DFT results

Calculations on Ta2O5 [Cmmm] (+1% biaxial (001) strain at constant perpendicular cell length) with HSE06@PBE yield a calculated VBM–CBM gap of 3.95 eV. When unstrained Ta2O5 (phase not stated) is measured, the band gap is 4.0 eV.